{"compound": "zinc-blende ZnS(110) with one H₂S per outermost Zn, two thirds intact and one third as SH + H", "system": "surface S atom (bonded to Zn, and to Si of the adsorbate; accepting 2 H bonds from S; 0.1 Å below the adsorbate-free surface's top heavy atom) beside the adsorbed product of the step S-H* + SiH3(NiPr2) → S-SiH3* + HNiPr2, adsorption density 0.82 nm⁻²", "method": "r²SCAN on r²SCAN+rVV10 geometries", "remark": "the surface is metastable, as it has a lower form; the product may have lower forms", "Bader effective charge of sulfur in the ground state [e]": -1.19, "atoms-in-molecules (AIM) charge on S with the core vacancy present and its charge counted [e]": -0.71}